Simulation summary

r²SCAN on r²SCAN+rVV10 geometries run on α-cristobalite SiO2(101) with 4.9 single silanols per nm², adsorbed product of the step O-Mg(C5H5)* + H2O → O-Mg(OH)* + CpH (earlier: MgCp2 binds at O-H and loses Cp as CpH), coverage 0.61 per nm² (remark: the product may have lower forms) finished: adsorbate-induced VL shift vs. the surface before adsorption = -0.11 eV
r²SCAN on r²SCAN+rVV10 geometries run on hydroxylated monoclinic HfO2(-111), with 2.3 terminal OH and 2.3 bridging OH per nm², adsorbed product of the step O-Hf(NMe2)3* + H2O → O-Hf(NMe2)2(OH)* + HNMe2 (earlier: Hf(NMe2)4 binds at O-H and loses NMe2 as HNMe2), coverage 0.76 per nm² (remark: the product may have lower forms) finished: adsorbate-induced VL shift vs. the surface before adsorption = -0.66 eV
r²SCAN on r²SCAN+rVV10 geometries run on amorphous InGaZnO4 surface at a coverage of 6.9 OH per nm², adsorbed product of the step O-H* + O-SiHCl2* → (O)2SiHCl* + HCl (earlier: SiHCl3 binds at O-H and loses Cl as HCl), at a coverage of 0.86/nm² (remark: one small patch, and a learned potential made the glass; the surface is metastable, as it has a lower form; the product may have lower forms) finished: adsorbate-induced VL shift vs. the surface before adsorption = 0.12 eV
r²SCAN on r²SCAN+rVV10 geometries run on clean InP(110), reacted XeF2 (split into Xe (with no bond to the surface), F (on P) and F (on In)), at a coverage of 0.68/nm² (remark: other products may be lower) finished: adsorbate-induced VL shift vs. the surface before adsorption = 0.17 eV
r²SCAN on r²SCAN+rVV10 geometries run on β-Si3N4(0001) with 6.0 NH2 and 6.0 NH per nm², adsorbed product of the step N-H* + MgCp2 → N-Mg(C5H5)* + CpH, coverage 0.67 per nm² (remark: the product may have lower forms) finished: adsorbate-induced VL shift vs. the surface before adsorption = 0.76 eV
r²SCAN on r²SCAN+rVV10 geometries run on OH/H-terminated Si(100)-(2×1) (one of each per dimer, all OH on the same side of the dimer row), reacted N2O (split into N2 (with no bond to the surface) and O (on Si)), at a coverage of 0.85/nm² (remark: other products may be lower) finished: adsorbate-induced VL shift vs. the surface before adsorption = -0.01 eV
r²SCAN on r²SCAN+rVV10 geometries run on NH2-terminated AlN(0001) with NH3 replacing NH2 on one in four of the top Al atoms, reacted Si2Cl6 (split into Cl5H2NSi2 (with NH2 from the slab, with no bond to the surface) and Cl (on Al)), at a coverage of 1.00/nm² (remark: the slab has an unscreened polarization field; other products may be lower) finished: adsorbate-induced VL shift vs. the surface before adsorption = 1.02 eV
r²SCAN on r²SCAN+rVV10 geometries run on hydroxylated α-Al2O3(0001) termination with 15.3 μ-OH/nm², adsorbed product of the step O-H* + Si2Cl6 → O-Si(SiCl3)Cl2* + HCl (SiCl3 = trichlorosilyl), at a coverage of 0.73/nm² (remark: the product may have lower forms) finished: adsorbate-induced VL shift vs. the surface before adsorption = 1.95 eV
r²SCAN on r²SCAN+rVV10 geometries run on bare monoclinic ZrO2(-111), intact adsorbed acetic acid, coverage 0.75 per nm² (remark: at best metastable, as a reacted form is lower) finished: adsorbate-induced VL shift vs. the surface before adsorption = -0.24 eV
r²SCAN on r²SCAN+rVV10 geometries run on H/Si0.5Ge0.5(100)-(2×1) with two H per dimer, one on each atom, adsorbed product of the step Si-H* + Hf(NEtMe)4 → Si-Hf(NEtMe)3* + HNEtMe, at a coverage of 0.82/nm² (remark: one random arrangement of the alloy; the product may have lower forms) finished: adsorbate-induced VL shift vs. the surface before adsorption = -0.88 eV
r²SCAN on r²SCAN+rVV10 geometries run on bare rutile TiO2(110), adsorbed product of the step SiMe3(NMe2) → SiMe3* + NMe2*, coverage 0.87 per nm² (remark: the product may have lower forms) finished: adsorbate-induced VL shift vs. the surface before adsorption = -1.05 eV